formula & space group & case & theory & remark & lowest principal value of the saddle's elastic dipole less the ground state's orientation average (positive if it expands the crystal) [eV] & middle principal value of the saddle's elastic dipole less the ground state's orientation average (positive if it expands the crystal) [eV] & highest principal value of the saddle's elastic dipole less the ground state's orientation average (positive if it expands the crystal) [eV] \\
\hline
bixbyite indium sesquioxide & Ia3̄ & Y–vacancy pair moving on the In sublattice, path: the lowest for long-range travel, charge -3 & DFT-HSE06 & a rival form or path lies close; not checked against measurements & -10.6 & 0.5 & 9.4 \\